Calculated properties

crystal	symmetry	case	theory	shortest H-Ir distance [Å]
Ir	Fm-3m	substitutional-interstitial Mn-H pair (Mn on the Ir site), 108-site supercell, 1.76 Å apart, sharing 3 host neighbours, H beside 3 Ir	DFT-r2SCAN	1.76